DFT results

[r2SCAN+rVV10] RbTl2VO4 (Imm2): net magnetic moment = 0.00 μB/atom
[r2SCAN+rVV10] tetragonal TiSnO3: net magnetic moment = 0.00 μB/atom
[r2SCANh] K2CuMoF6 (P-3m1): net magnetic moment = 0.00 μB/atom
[DFT-r2SCAN] BaSrFe2O6 (P63mc): net magnetic moment = 0.00 μB/atom
[HSEsol] rubidium auride (Fm-3m): net magnetic moment = 0.00 μB/atom
[DFT-r2SCAN] LiLaO2 (P2_1/c): net magnetic moment = 0.00 μB/atom
[r2SCAN+rVV10] Tl5ScO4 (P2_1/m): net magnetic moment = 0.00 μB/atom
[r2SCAN+U] disodium ditungstate (C2): net magnetic moment = 0.00 μB/atom